Simulation summary

formula & space group & theory & mean K–neighbor distance (13 nearest neighbors) [Å] & mean Rb–neighbor distance (13 nearest neighbors) [Å] \\
\hline
Zn$_3$MgNa$_2$KRbP$_4$ & Cm & r2SCAN & 3.597 & 3.613 \\